hexagonal La2O3 in P-3m1, interstitial H next to interstitial O, in its lowest form at each charge
functional: HSE06
remark: not checked against measurements
transition level above the valence band top at a hydrostatic volume change of -1.5% (+1/-1): 1.860 eV
transition level above the valence band top at a hydrostatic volume change of +1.5% (+1/-1): 1.810 eV
transition level above the valence band top at -2% biaxial strain in the (001) plane (+1/-1): 1.739 eV
transition level above the valence band top at +2% biaxial strain in the (001) plane (+1/-1): 1.819 eV
transition level above the valence band top at -1% strain under uniaxial stress along [100] in the most favourable orientation (+1/-1): 1.786 eV
transition level above the valence band top at +1% strain under uniaxial stress along [100] in the most favourable orientation (+1/-1): 1.818 eV

the gas-phase silylation WH2Cp2 + Si2H6 → WH(SiH3)Cp2 + SiH4
functional: ωB97X-D3(BJ)
W-H distance (reacting bond in the first reactant): 1.70 Å
W-H Mayer bond order (reacting bond in the first reactant): 0.90
Hirshfeld charge on the W in the first reactant: 0.17 e
Si-Si distance (reacting bond in the second reactant): 2.33 Å
Si-Si Mayer bond order (reacting bond in the second reactant): 0.95
Hirshfeld charge on the Si at the reaction site in the second reactant: 0.2 e

amorphous mixed oxide of indium, gallium and zinc in the atomic proportions 2:3:1, Zn atom (neighbours O at 1.95, 2.11, 2.15, 2.26 and 2.38 Å; H at 1.76 Å; nearest metal Ga at 3.08 Å; 1.76 Å from the defect) at interstitial H (charge 0; as H on metal; nearest metals Zn at 1.8 Å, Ga at 2.6 Å, Ga at 2.7 Å, Ga at 2.9 Å and Zn at 3.1 Å)
functional: HSE06 on r2SCAN geometries
remark: a learned potential made the glass; this form is never the stable one in HSE06
net s spin on the atom (in its PAW sphere): 0.010 electrons
net p spin on the atom (in its PAW sphere): 0.021 electrons
net d spin on the atom (in its PAW sphere): 0.037 electrons

NiSc₂ in Fd-3m, #227, r2SCAN-optimized geometry
functional: HSE06 + Boltzmann transport with a constant mean free path
remark: not checked against measurements
transverse orbital magnetoresistance Δρ/ρ (averaged over three axes, with field times mean free path at 100 T nm): 1.9 %
transverse orbital magnetoresistance Δρ/ρ (averaged over three axes, with field times mean free path at 1000 T nm): 37 %
longitudinal orbital magnetoresistance Δρ/ρ (averaged over three axes, with field times mean free path at 100 T nm): 1.1 %
longitudinal orbital magnetoresistance Δρ/ρ (averaged over three axes, with field times mean free path at 1000 T nm): 17 %

HNEtMe adsorbed on bare α-Al2O3(0001), 0.73 intact molecules per nm²
functional: ωB97M-V//r2SCAN+rVV10
adsorption energy (negative if bound): -2.29 eV

H at a subsurface interstitial site of Al-terminated Al₃Ta(110), 7 H* per cell, areal density 10.0 nm⁻², weakest-binding one moved to its minimum-energy site 2.15–5 Å under the surface, other H* staying adsorbed
functional: rev-vdW-DF2
largest displacement of a host atom (in the cell, from all its H atoms together): 0.20 Å
strain energy of the host lattice (in the cell, from all its H atoms together): 0.53 eV

L12 Ir₃Zr in Pm-3m, #221
functional: r²SCAN
remark: not checked against measurements
share of the projected density of states at the Fermi level (Zr s orbitals): 6 %
share of the projected density of states at the Fermi level (Zr p orbitals): 1 %
share of the projected density of states at the Fermi level (Zr d orbitals): 11 %
share of the projected density of states at the Fermi level (Ir s orbitals): 3 %
share of the projected density of states at the Fermi level (Ir p orbitals): 5 %
share of the projected density of states at the Fermi level (Ir d orbitals): 74 %

rutile TiO2 with 1 Hf for Ti in 8 formula units, (110) film clamped to the lattice of SnO2, space group Cm, the ideal rutile cell's axes a ≤ b
functional: r2SCAN+rVV10
remark: not checked against measurements; functionals give different space groups; for one orientation of the dopants; the cell is polar, so this may be a frozen ferroelectric's response; undoped rutile TiO2 comes out much too soft; includes local shifts around the defects
ionic polarization from formal charges: 21.6 μC/cm²

the reaction Ru(EtCp)(dmpd)* → Ru(CH3C(CH2)CHC(CH2)CH2)(EtCp)* + H* on Ru(10-15), dmpd: 2,4-dimethylpentadienyl
functional: r2SCAN+rVV10//rev-vdW-DF2
remark: this method puts whole depositions too far uphill
reaction energy (each species adsorbed separately): -1.41 eV

an interstitial H2 molecule in amorphous In-Ga-Zn oxide (In:Ga:Zn = 1:2:1), mean over sites beside voids
functional: r2SCAN + transition-state theory
remark: a learned potential made the glass; not checked against measurements
log10 of the lowest-barrier hop's rate per second (charge 0, H2 moves to another place, at 100 °C): -1.0
log10 of the lowest-barrier hop's rate per second (charge 0, H2 moves to another place, at 250 °C): 2.8
log10 of the lowest-barrier hop's rate per second (charge 0, H2 moves to another place, at 400 °C): 4.9

Si(100)-(2×1), with one Cl on each dimer atom, etch step (*Ge)(*Si)SiCl2 + Cl(g) → (*Si)SiCl3 + *Ge• (Cl• breaking the Si-Ge back bond, from the Si side; once the site has reacted with 1 Cl2; Ge in place of one of the site's Si neighbours), 1.18 nm² cell
functional: RPBE//r2SCAN+rVV10
remark: r2SCAN+rVV10 missed its lab check on barriers; includes the strain of a crowded layer; semilocal DFT tends to lower or remove radicals' barriers; without the halogen atom's spin-orbit coupling
transition-state energy (relative to the separated reactants): 0.08 eV

gas-phase dissociative ionization e⁻ + TiCl2(NEt2) → TiCl2 + NEt2⁺ (rearranged) + 2 e⁻
functional: PBE0-D3(BJ)//ωB97X-D3(BJ)
remark: not checked against measurements
thermochemical threshold energy at 0 K: 8.52 eV